DFT results

cubic KCdF3 by GW (G0W0@PBE) -> computed band-gap energy 6.05 eV
Mg2SbN3 (space group C2/c) by PET-OMat-S (machine-learned potential) -> G_VRH 60.90 GPa, Hill Young's modulus EH 155.8 GPa, Poisson's ratio (Voigt–Reuss–Hill average) 0.279, isotropic aggregate VP 6.651 km s⁻¹, polycrystalline transverse sound velocity 3.681 km s⁻¹, Debye temperature derived from elastic moduli 518.2 K
Cu2ZnGeS4 (space group Ama2), -3% biaxial strain in the (001) plane by r²SCAN -> volume 18.1 Å3/atom
monoclinic TiPd2Ag4 (space group C2/m) by PET-MAD-S 1.6 (machine-learned potential) -> bulk modulus B0 114 GPa
monoclinic Rh6Cu3AlIn2 (space group C2/m) by GGA-PBEsol -> volume 13.9 Å3/atom
hexagonal UAgSn (space group P63/mmc) by GGA-PBEsol -> C13 65.39 GPa, C33 155.2 GPa, C44 64.16 GPa, largest local magnetic moment (spin contribution) 2.271 μ_B, Poisson's ratio (Voigt–Reuss–Hill average) 0.303, isotropic aggregate VP 3.670 km s⁻¹
trigonal Ge7Si2C3 (space group P3m1) by GGA-PBEsol -> power reflection coefficient at 589 nm 32.96 %, index of refraction at 589 nm 3.606, optical constant k at λ = 589 nm 0.548, index of refraction at 193 nm 1.477, optical constant k at λ = 193 nm 2.848
tetragonal Cu4S3 (space group I41/amd) by r²SCAN -> volume 19.1 Å3/atom
monoclinic C4H4N8O2 (space group P21/c), +1.2% uniaxial strain along [001] by r2SCAN+D3(BJ) -> electron band mass 5.33 mₑ
orthorhombic AlBiS (space group Cmc21), -1% biaxial strain in the (001) plane by SOGGA -> computed band-gap energy 0.00 eV
monoclinic H2CdF4 (space group C2/m), at 2.5 GPa by r²SCAN -> volume 9.9 Å3/atom
tetragonal Tl2MoBr5I (space group I4mm) by r²SCAN -> volume 33.0 Å3/atom